Calculated properties

We ran r2SCAN+rVV10 on C10H10AuN2O2S8 in P21/c and found that its states at the Fermi level is 0.13 per eV per atom. We ran r2SCAN on NbRh2Pt in P4/mmm and found that its states at the Fermi level is 0.72 per eV per atom. We ran r2SCAN on Y3RhZn8 in R3m and found that its states at the Fermi level is 0.41 per eV per atom. When Sc2Ti3Zn2 in R3m is calculated with r2SCAN, the states at the Fermi level is 0.66 per eV per atom.